First-principles data

compound, system, theory, remark, result
bare (110) face of molybdenum, "reaction MoF6 → MoF4* + F* + F* at a full inhibitor layer of ethanol (bound by EtOH → C2H5O* + ½ H2; 5.9 per nm²), less one molecule per cell,, 1.54 nm² cell", rev-vdW-DF2//r2SCAN+rVV10, "not checked against measurements; the inhibitors move aside, over an unknown barrier; the reference layer relaxed to a lower form", "saddle-point energy relative to the isolated reactants -2.32 eV; barrier height measured from the adsorbed state 0.68 eV; reaction energy with the products still adsorbed, referenced to the separated reactants -3.23 eV"
pristine TiN(100), "reaction [C6H9]* + RuO4 → [C6H9]O2RuO2* at a full inhibitor layer of 1-hexyne (bound by BuCCH → C6H9* + ½ H2; 5.6 per nm²), less one molecule per cell,, 1.78 nm² cell", rev-vdW-DF2//r2SCAN+rVV10, not checked against measurements; an unconfirmed saddle; its electronic state is in doubt; other bonds change too, saddle-point energy relative to the isolated reactants -3.77 eV
"dehydrated amorphous SiO2 with 1.4 free OH groups per nm² and strained, exposed Si atoms", "reaction Ru(tmm)(CO)3 → Ru(tmm)(CO)2* + CO (Ru(tmm)(CO)3 = tricarbonyl(trimethylenemethane)ruthenium) at a full inhibitor layer of (dimethylamino)trimethylsilane (bound by SiMe3(NMe2) → SiC3H9* + C2H6N*; 0.7 per nm²), 1.45 nm² cell", HSE06-D3(BJ)//r2SCAN+rVV10, not checked against measurements; one patch of a glass that a learned potential made; the slab has a lower form, "saddle-point energy relative to the isolated reactants 0.86 eV; barrier height measured from the adsorbed state 1.65 eV; change in transition-state energy due to the inhibitor (inhibited − uninhibited, most favorable site on each) -0.29 eV; reaction energy with the products still adsorbed, referenced to the separated reactants 0.59 eV; reaction energy between isolated reactants and isolated products 0.76 eV"
bare Cu(111), "reaction [C6H6N]* + SiH(NMe2)3 → NMe2* + [C6H6N]SiH(NMe2)2 (SiH(NMe2)3 = tris(dimethylamino)silane) at a full inhibitor layer of aniline (bound by aniline → C6H6N* + ½ H2; 5.4 per nm²), 1.48 nm² cell", r2SCAN+rVV10, "not checked against measurements; a higher saddle may lie on the way; a surface atom is drawn up, over an unknown barrier; an inhibitor lifts off the surface, over an unknown barrier; from a constrained structure, not a true saddle", saddle-point energy relative to the isolated reactants 1.91 eV; barrier height measured from the adsorbed state 2.35 eV
a-HfO2 slab with 6.7 surface OH per nm², "reaction O-H* + HfCl4 → O-HfCl3* + HCl at a full inhibitor layer of pinacolborane (bound by HBpin + H* → BC6H12O2* + H2; 3.3 per nm²), less one molecule per cell,, 1.19 nm² cell", ωB97M-V//r2SCAN+rVV10, not checked against measurements; one patch of a glass that a learned potential made; the top may be a constrained point on the way into the layer, "saddle-point energy relative to the isolated reactants -0.78 eV; change in transition-state energy due to the inhibitor (inhibited − uninhibited, most favorable site on each) 0.82 eV"
bare Co(0001), "reaction Hf(NMe2)4 → Hf(NMe2)3* + NMe2* (Hf(NMe2)4 = tetrakis(dimethylamido)hafnium) at a full inhibitor layer of butanal (bound by butanal → C4H7O* + ½ H2; 6.1 per nm²), less one molecule per cell,, 1.47 nm² cell", r2SCAN+rVV10, "not checked against measurements; a structure isn't fully relaxed; from a constrained structure, not a true saddle; the reference layer relaxed to a lower form", saddle-point energy relative to the isolated reactants 3.53 eV; barrier height measured from the adsorbed state 4.09 eV
a-Al2O3 surface covered with fluorine at 7.2 atoms/nm², "reaction [C6H6N]H* + Ru(EtCp)2 → [C6H6N]Ru(EtCp)* + EtCpH (Ru(EtCp)2 = bis(ethylcyclopentadienyl)ruthenium) at a full inhibitor layer of aniline (bound by aniline → aniline*; 0.9 per nm²), 1.11 nm² cell", optB88-vdW//r2SCAN+rVV10, not checked against measurements; an unconfirmed saddle; one patch of a glass that a learned potential made; the slab has a lower form, saddle-point energy relative to the isolated reactants 0.75 eV; barrier height measured from the adsorbed state 1.88 eV
bare (0001) face of ruthenium, "reaction RuO4 → RuO3* + O* at a full inhibitor layer of benzenethiol (bound by PhSH → C6H5S* + ½ H2; 1.9 per nm²), 1.57 nm² cell", rev-vdW-DF2//r2SCAN+rVV10, "not checked against measurements; an unconfirmed saddle; its electronic state is in doubt; the inhibitors move aside, over an unknown barrier", "saddle-point energy relative to the isolated reactants -3.24 eV; change in transition-state energy due to the inhibitor (inhibited − uninhibited, most favorable site on each) 1.30 eV"
hydroxyl-covered wurtzite ZnO(0001) (bridging OH coverage 5.6 nm⁻²), "reaction Hf(NMe2)4 → Hf(NMe2)3* + NMe2* (Hf(NMe2)4 = tetrakis(dimethylamido)hafnium) at a full inhibitor layer of aniline (bound by aniline + OH* → C6H6N* + H2O; 4.9 per nm²), 1.44 nm² cell", rev-vdW-DF2//r2SCAN+rVV10, "not checked against measurements; from a constrained structure, not a true saddle; the polar slab has an unscreened field", "saddle-point energy relative to the isolated reactants 7.64 eV; barrier height measured from the adsorbed state 8.23 eV; change in transition-state energy due to the inhibitor (inhibited − uninhibited, most favorable site on each) 10.14 eV"
bare (111) face of platinum, "reaction [C5H4N]* + Hf(NMe2)4 → NMe2* + [C5H4N]Hf(NMe2)3* (Hf(NMe2)4 = tetrakis(dimethylamido)hafnium) at a full inhibitor layer of pyridine (bound by pyridine → C5H4N* + ½ H2; 4.2 per nm²), 1.67 nm² cell", rev-vdW-DF2//r2SCAN+rVV10, "not checked against measurements; from a constrained structure, not a true saddle", saddle-point energy relative to the isolated reactants 2.99 eV; barrier height measured from the adsorbed state 3.57 eV
bare (110) face of tungsten, "reaction Hf(NMe2)4 → C8H23HfN4* + H* (by C-H scission; Hf(NMe2)4 = tetrakis(dimethylamido)hafnium) at a full inhibitor layer of (dimethylamino)dimethyl(3,3,3-trifluoropropyl)silane (bound by SiMe2(C2H4CF3)(NMe2) → SiC6H13NF3* + CH3*; 1.3 per nm²), less one molecule per cell,, 1.48 nm² cell", optB88-vdW//r2SCAN+rVV10, not checked against measurements, "saddle-point energy relative to the isolated reactants -2.07 eV; barrier height measured from the adsorbed state 0.44 eV; change in transition-state energy due to the inhibitor (inhibited − uninhibited, most favorable site on each) 0.85 eV; reaction energy with the products still adsorbed, referenced to the separated reactants -3.24 eV"
amorphous Si3N4 with 4.3×10¹⁴ cm⁻² NH2 and 4.3×10¹⁴ cm⁻² NH, "reaction N-H* + MoCp2H2 → N-MoH2(C5H5)* + CpH (MoCp2H2 = bis(cyclopentadienyl)dihydridomolybdenum) at a full inhibitor layer of acetic acid (bound by AcOH + NH2* → C2H3O2* + NH3; 4.3 per nm²), 1.16 nm² cell", optB88-vdW//r2SCAN+rVV10, "not checked against measurements; from a constrained structure, not a true saddle; its edge-sharing tetrahedra may be unusually reactive; one patch of a glass that a learned potential made; the slab has a lower form", "saddle-point energy relative to the isolated reactants 2.24 eV; barrier height measured from the adsorbed state 3.28 eV; change in transition-state energy due to the inhibitor (inhibited − uninhibited, most favorable site on each) 1.12 eV"
"bare cubic TaN(100), distorted", "reaction [C6H5N]H* + Hf(NMe2)4 → [C6H5N]Hf(NMe2)3* + HNMe2 (Hf(NMe2)4 = tetrakis(dimethylamido)hafnium) at a full inhibitor layer of aniline (bound by aniline → C6H6N* + ½ H2; 3.9 per nm²), 1.54 nm² cell", r2SCAN+rVV10, "not checked against measurements; from a constrained structure, not a true saddle; its electronic state is in doubt; the ideal slab's distortion is peculiar to this cell", saddle-point energy relative to the isolated reactants 3.61 eV; barrier height measured from the adsorbed state 4.44 eV
"non-crystalline RuO2 skin on Ru(0001) carrying 3.8 OH groups per nm² (native oxide of ruthenium, modelled)", "reaction C6H6N* + H2O → aniline + OH* at a full inhibitor layer of aniline (bound by aniline + OH* → C6H6N* + H2O; 3.8 per nm²), 1.57 nm² cell", r2SCAN+rVV10, this method missed its lab check on layers' densities and losses; a higher saddle may lie on the way; one patch of a glass that a learned potential made, saddle-point energy relative to the isolated reactants -0.11 eV
NH2- and H-passivated Si(100)-(2×1) with one of each on every dimer and the NH2 groups lined up on a single side of the row, "reaction N-H* + RuO4 → N-RuO3(OH)*, 1.18 nm² cell", HSE06-D3(BJ)//r2SCAN+rVV10, r2SCAN+rVV10 missed its lab check on barriers, saddle-point energy relative to the isolated reactants 0.32 eV
"AlN(0001) with 0.75 ML NH2 and 0.25 ML NH3 on the surface Al atoms, after the reaction N-H* + MoO2Br2 → N-MoO2Br* + HBr", "reaction MoO2Br* + H2 → MoHOBr(OH)*, 1.00 nm² cell", r2SCAN+rVV10, not checked against measurements; the polar slab has an unscreened field; the precursor's own reaction is doubtful; the reference surface relaxed to a lower form, "saddle-point energy relative to the isolated reactants 1.44 eV; reaction energy with the products still adsorbed, referenced to the separated reactants 0.74 eV"